Task: estimate the GGA-PBEsol result for TiAg2 in #129.
Answer: lowest zone-centre optic mode frequency (negative when imaginary) 71.01 cm^-1, phonon-induced electrical resistivity parallel to the basal plane at 300 K 13.43 μΩ cm, c-axis electron-phonon resistivity at 300 K 17.19 μΩ cm, λep 0.463 and electron MFP at 300 K 12.18 nm